Computed values

[HSE06 on r2SCAN+rVV10 geometries] (100)-oriented 180° domain boundary in polar orthorhombic ZrO2, space group Pca2_1, tetragonal motif and polar-layer registry both preserved, strains εaa = 0% and εbb = +1.5% transverse to the polarization (remark: not checked against measurements): domain-wall energy = 138 mJ/m², rigid-wall hopping barrier for one step, O staying in its cation tetrahedron = 79.7 mJ/m²
[HSE06 on r2SCAN+rVV10 geometries] (100)-oriented 180° domain boundary in polar orthorhombic HfO2, space group Pca2_1, tetragonal motif and polar-layer registry both preserved, strains εaa = 0% and εbb = +1.5% transverse to the polarization (remark: not checked against measurements): domain-wall energy = 185.9 mJ/m², rigid-wall hopping barrier for one step, O staying in its cation tetrahedron = 127.1 mJ/m²